DFT results

PBEsol predicts that CaSn$_{2}$ (R$\bar{3}$m, no. 166) has an enthalpy of formation of -0.51 eV atom⁻¹.
LDA predicts that Na2ZnSnSSe3 (Cm) (remark: doubtful: it includes the strain energy of another functional's geometry) has an enthalpy of formation of -0.73 eV atom⁻¹.
r2SCAN predicts that BaSbTe$_{2}$F (P4/mmm, no. 123) has an enthalpy of formation of -1.49 eV atom⁻¹.
PET-MAD-S 1.6 (machine-learned potential) gives Y$_{4}$Ag$_{3}$Hg (P4/mmm, no. 123) an enthalpy of formation of -0.40 eV atom⁻¹.
r2SCAN gives YSc$_{2}$Sb$_{3}$ (I4/mmm, no. 139) an enthalpy of formation of -1.20 eV atom⁻¹.
HSE06 gives Al$_{3}$N$_{2}$Sb (Immm, no. 71) (remark: doubtful: it includes the strain energy of another functional's geometry) an enthalpy of formation of -0.24 eV atom⁻¹.
r2SCAN gives V3IrN (Pm-3m) an enthalpy of formation of -0.83 eV atom⁻¹.
HSE06 gives IrNiCu$_{5}$ (Cm, no. 8) (remark: doubtful: it includes the strain energy of another functional's geometry) an enthalpy of formation of 0.12 eV atom⁻¹.
HSE06 gives Ba$_{2}$AgAu$_{4}$Sb$_{3}$ (P$\bar{4}$m2, no. 115) (remark: doubtful: it includes the strain energy of another functional's geometry) an enthalpy of formation of -0.64 eV atom⁻¹.
WC predicts that Sc$_{4}$PAsBi$_{2}$ (P2/m, no. 10) (remark: doubtful: it includes the strain energy of another functional's geometry) has an enthalpy of formation of -1.09 eV atom⁻¹.
r2SCAN+rVV10 predicts that FeCoPI (Pmm2, no. 25) has an enthalpy of formation of 0.10 eV atom⁻¹.
SCAN+rVV10 gives PdTe$_{2}$Br$_{6}$ (P$\bar{1}$, no. 2) an enthalpy of formation of -0.57 eV atom⁻¹.